According to RPBE ΔSCF on r2SCAN+rVV10 geometries, a surface Cu atom (bonded to 9 Cu, and to Ge of the adsorbate; level with the adsorbate-free surface's top heavy atom) beside the adsorbed product of the step GeH4 → GeH3* + H* on clean Cu(111) surface (areal coverage of 1.14 per square nanometer) (remark: its lab check passed, but had no case like this; the product may have lower forms) has a Cu 2p3/2 BE (vs. E<sub>F</sub>, one-point calibration to experiment) of 932.89 eV and a copper 2p3/2 core-electron binding energy shift (ΔCEBE) from the same level in the substrate of 0.08 eV.